Simulation summary

DFT-LDA run on parallel bilayer of Bi2SeTe2 in AbCaB BcAbC stacking, sites lettered from the bottom, anions in capitals (remark: not checked against measurements) finished: energy relative to AbCaB CaBcA stacking = 163.26 meV per unit cell, interlayer gap Δz between the interfacial atomic planes = 3.740 Å